[DFT-PBE] L21 Ni2MnGa, ε_biax = +1% in the (001) plane, all other strains zero: mean NN distance = 2.532 Å, minimum first-shell coordination distance d_min of Ga = 2.532 Å, longest center-to-vertex distance in the Ga coordination polyhedron = 2.532 Å
[PBE+D3(BJ)] trigonal Hf3Se4Te2 in P-3m1: unit cell dimension a = 3.759 Å, unit-cell parameter c = 18.84 Å, crystallographic density Dx = 7.970 g cm⁻³, mean NN distance = 2.737 Å
[PBE+D3(BJ)] trigonal Pd3P2S8 (palladium thiophosphate) in P-3m1, +3% strain applied along the [1-100] axis: directional harmonic mean hole mass ⟨1/mh*⟩⁻¹ = 1.259 mₑ, total energy per atom referenced to zero strain = 1.072 meV/atom, applied uniaxial stress (σ > 0 for tension) = 0.557 GPa
[DFT-r2SCAN] hexagonal AlBN2 in P-6m2, at 6 GPa: directional harmonic mean hole mass ⟨1/mh*⟩⁻¹ = 1.773 mₑ
[DFT-PBE] B27 titanium monosilicide, -2.4% strain applied along the [010] axis: longest center-to-vertex distance in the Si coordination polyhedron = 2.796 Å, average transverse strain = 0.752 %
[DFT-r2SCAN] trigonal HgZn2S3 in P3m1, +0.5% isotropic strain within the (0001) plane: atomic volume = 21.7 A^3/atom
[GLLB-SC] trigonal RbAu3Se2 in P-3m1, +1.2% isotropic strain within the (0001) plane: directional harmonic mean hole mass ⟨1/mh*⟩⁻¹ = 0.522 mₑ
[PET-OMat-S (machine-learned potential)] Ba3Sn2O7 in I4/mmm: VRH shear modulus G = 60.47 GPa, E_Hill = 152.7 GPa, elastic stiffness constant C11 = 196.5 GPa, elastic stiffness constant C12 = 55.96 GPa, elastic stiffness constant C13 = 66.60 GPa, elastic stiffness constant C33 = 193.4 GPa
[DFT-PBE] tetragonal Al2Rh in P4/mmm: unit cell dimension a = 4.265 Å, unit-cell parameter c = 2.803 Å, crystallographic density Dx = 5.109 g cm⁻³, mean NN distance = 2.552 Å, minimum first-shell coordination distance d_min of Al = 2.552 Å, longest center-to-vertex distance in the Al coordination polyhedron = 3.016 Å
[HSE03] BAl3N4 in Cm: calculated direct band gap = 5.076 eV
[DFT (LDA)] MgPb2O3, ultrathin sheet: VBM depth below vacuum = 4.86 eV
[DFT-PBE] hexagonal ScYO3 in P63/mmc, lattice fixed to that of ScInO3: calculated direct band gap = 3.587 eV
[rVV10] Sc2Ge2Te5 in P-3m1, -2% biaxial strain in the (0001) plane: directional harmonic mean hole mass ⟨1/mh*⟩⁻¹ = 0.508 mₑ, total energy per atom referenced to zero strain = 6.190 meV/atom, average in-plane stress (σxx + σyy)/2 (tensile > 0) = -1.709 GPa
[HSE06@PBE] HfSTe, ultrathin sheet, under an in-plane biaxial strain of +2.25% (remark: doubtful): VBM depth below vacuum = 5.82 eV
[AM05] rhombohedral Bi7Sb in R3m, +2% strain applied along the [0001] axis: atomic volume = 34.8 A^3/atom
[DFT-PBEsol] hexagonal Sr2Br3I in P-6m2, +2.25% isotropic strain within the (10-10) plane: calculated E_gap = 2.97 eV